DFT results

V2Ba2O7 (space group No. 2), T = 600 K
functional: DFT (r2SCAN)
phonon thermal conductivity in the a direction inside one 100 nm grain: 0.71 W/(m K)
lattice thermal conductivity along the b axis within a single 100 nm grain: 0.69 W/(m K)
lattice contribution to the thermal conductivity along c within one grain of size 100 nm: 0.85 W/(m K)

Li2Rb2GeO4 (space group No. 2), T = 300 K
functional: DFT (r2SCAN)
phonon thermal conductivity in the a direction inside one 100 nm grain: 1.2 W/(m K)
lattice thermal conductivity along the b axis within a single 100 nm grain: 1.1 W/(m K)
lattice contribution to the thermal conductivity along c within one grain of size 100 nm: 0.96 W/(m K)

conichalcite (CaCuAsO5H), T = 300 K
functional: DFT (r2SCAN)
phonon thermal conductivity in the a direction inside one 100 nm grain: 2.9 W/(m K)
lattice thermal conductivity along the b axis within a single 100 nm grain: 2.4 W/(m K)
lattice contribution to the thermal conductivity along c within one grain of size 100 nm: 1.7 W/(m K)

η-UO3, T = 600 K
functional: DFT (r2SCAN)
phonon thermal conductivity in the a direction inside one 100 nm grain: 2.0 W/(m K)
lattice thermal conductivity along the b axis within a single 100 nm grain: 2.1 W/(m K)
lattice contribution to the thermal conductivity along c within one grain of size 100 nm: 1.5 W/(m K)

BaTa2O6 (space group P-31m), at 300 K
functional: DFT (r2SCAN)
phonon thermal conductivity in the a direction inside one 100 nm grain: 3.3 W/(m K)
lattice thermal conductivity along the b axis within a single 100 nm grain: 3.3 W/(m K)
lattice contribution to the thermal conductivity along c within one grain of size 100 nm: 1.4 W/(m K)

AlInTe3 (space group No. 9), T = 300 K
functional: r2SCAN+rVV10
phonon thermal conductivity in the a direction inside one 100 nm grain: 1.5 W/(m K)
lattice thermal conductivity along the b axis within a single 100 nm grain: 1.1 W/(m K)
lattice contribution to the thermal conductivity along c within one grain of size 100 nm: 1.8 W/(m K)

Sr2NiB2O6 (space group No. 12), T = 600 K
functional: r2SCAN+U
phonon thermal conductivity in the a direction inside one 100 nm grain: 2.0 W/(m K)
lattice thermal conductivity along the b axis within a single 100 nm grain: 2.1 W/(m K)
lattice contribution to the thermal conductivity along c within one grain of size 100 nm: 1.7 W/(m K)

GePO4F (space group No. 62), T = 300 K
functional: DFT (r2SCAN)
phonon thermal conductivity in the a direction inside one 100 nm grain: 6.1 W/(m K)
lattice thermal conductivity along the b axis within a single 100 nm grain: 8.4 W/(m K)
lattice contribution to the thermal conductivity along c within one grain of size 100 nm: 3.5 W/(m K)

MnPO4 (space group C2/c), at 300 K
functional: r2SCAN+U
phonon thermal conductivity in the a direction inside one 100 nm grain: 7.2 W/(m K)
lattice thermal conductivity along the b axis within a single 100 nm grain: 6.1 W/(m K)
lattice contribution to the thermal conductivity along c within one grain of size 100 nm: 4.5 W/(m K)

HgCu2SiSe2S2 (space group No. 42), T = 300 K
functional: DFT (r2SCAN)
phonon thermal conductivity in the a direction inside one 100 nm grain: 0.95 W/(m K)
lattice thermal conductivity along the b axis within a single 100 nm grain: 1.0 W/(m K)
lattice contribution to the thermal conductivity along c within one grain of size 100 nm: 0.62 W/(m K)

Ca3Mg2FeC6O18 (space group No. 2), T = 600 K
functional: r2SCAN+U
phonon thermal conductivity in the a direction inside one 100 nm grain: 2.4 W/(m K)
lattice thermal conductivity along the b axis within a single 100 nm grain: 2.1 W/(m K)
lattice contribution to the thermal conductivity along c within one grain of size 100 nm: 2.3 W/(m K)

Nb2MnBa3O9 (space group No. 164), T = 600 K
functional: r2SCAN+U
phonon thermal conductivity in the a direction inside one 100 nm grain: 2.0 W/(m K)
lattice thermal conductivity along the b axis within a single 100 nm grain: 2.0 W/(m K)
lattice contribution to the thermal conductivity along c within one grain of size 100 nm: 1.7 W/(m K)

Pt4ZrHf2Sb4 (space group No. 121), T = 300 K
functional: DFT (r2SCAN)
phonon thermal conductivity in the a direction inside one 100 nm grain: 4.4 W/(m K)
lattice thermal conductivity along the b axis within a single 100 nm grain: 4.4 W/(m K)
lattice contribution to the thermal conductivity along c within one grain of size 100 nm: 3.5 W/(m K)

MnLi2SiO4 (space group No. 7), T = 600 K
functional: r2SCAN+U
phonon thermal conductivity in the a direction inside one 100 nm grain: 3.3 W/(m K)
lattice thermal conductivity along the b axis within a single 100 nm grain: 2.6 W/(m K)
lattice contribution to the thermal conductivity along c within one grain of size 100 nm: 3.0 W/(m K)

BaMnSe2O8 (space group No. 148), T = 600 K
functional: r2SCAN+U
phonon thermal conductivity in the a direction inside one 100 nm grain: 1.1 W/(m K)
lattice thermal conductivity along the b axis within a single 100 nm grain: 1.1 W/(m K)
lattice contribution to the thermal conductivity along c within one grain of size 100 nm: 0.91 W/(m K)

CaMoSbO6 (space group C2/c), at 300 K
functional: r2SCAN+U
phonon thermal conductivity in the a direction inside one 100 nm grain: 3.2 W/(m K)
lattice thermal conductivity along the b axis within a single 100 nm grain: 3.0 W/(m K)
lattice contribution to the thermal conductivity along c within one grain of size 100 nm: 1.6 W/(m K)

BaSi2As2 (space group No. 105), T = 600 K
functional: r2SCAN+rVV10
phonon thermal conductivity in the a direction inside one 100 nm grain: 0.99 W/(m K)
lattice thermal conductivity along the b axis within a single 100 nm grain: 0.99 W/(m K)
lattice contribution to the thermal conductivity along c within one grain of size 100 nm: 0.80 W/(m K)

TbAsO4 (space group No. 141), T = 300 K
functional: DFT (r2SCAN)
phonon thermal conductivity in the a direction inside one 100 nm grain: 6.4 W/(m K)
lattice thermal conductivity along the b axis within a single 100 nm grain: 6.4 W/(m K)
lattice contribution to the thermal conductivity along c within one grain of size 100 nm: 7.9 W/(m K)

FeLaTeO6 (space group No. 163), T = 300 K
functional: r2SCAN+U
phonon thermal conductivity in the a direction inside one 100 nm grain: 4.7 W/(m K)
lattice thermal conductivity along the b axis within a single 100 nm grain: 4.7 W/(m K)
lattice contribution to the thermal conductivity along c within one grain of size 100 nm: 3.8 W/(m K)

Ta2MnBa3O9 (space group No. 164), T = 600 K
functional: r2SCAN+U
phonon thermal conductivity in the a direction inside one 100 nm grain: 2.3 W/(m K)
lattice thermal conductivity along the b axis within a single 100 nm grain: 2.3 W/(m K)
lattice contribution to the thermal conductivity along c within one grain of size 100 nm: 1.8 W/(m K)

PtZnMgO4 (space group No. 74), T = 600 K
functional: DFT (r2SCAN)
phonon thermal conductivity in the a direction inside one 100 nm grain: 7.3 W/(m K)
lattice thermal conductivity along the b axis within a single 100 nm grain: 11 W/(m K)
lattice contribution to the thermal conductivity along c within one grain of size 100 nm: 5.7 W/(m K)

Sr3GeO5 (space group No. 130), T = 300 K
functional: DFT (r2SCAN)
phonon thermal conductivity in the a direction inside one 100 nm grain: 2.1 W/(m K)
lattice thermal conductivity along the b axis within a single 100 nm grain: 2.1 W/(m K)
lattice contribution to the thermal conductivity along c within one grain of size 100 nm: 1.7 W/(m K)

MnGe2Se4 (space group R-3m), at 300 K
functional: r2SCAN+rVV10
remark: metallic, and in good metals electrons carry most of the heat; the lattice part leaves out scattering by electrons, so may be too high
phonon thermal conductivity in the a direction inside one 100 nm grain: 4.4 W/(m K)
lattice thermal conductivity along the b axis within a single 100 nm grain: 4.4 W/(m K)
lattice contribution to the thermal conductivity along c within one grain of size 100 nm: 0.48 W/(m K)

RuOCl2 (space group No. 71), T = 600 K
functional: r2SCAN+rVV10
remark: These force constants put the top of the spectrum at 860 cm⁻¹, where frozen waves give 912, so the fit is doubtful
phonon thermal conductivity in the a direction inside one 100 nm grain: 16 W/(m K)
lattice thermal conductivity along the b axis within a single 100 nm grain: 26 W/(m K)
lattice contribution to the thermal conductivity along c within one grain of size 100 nm: 0.71 W/(m K)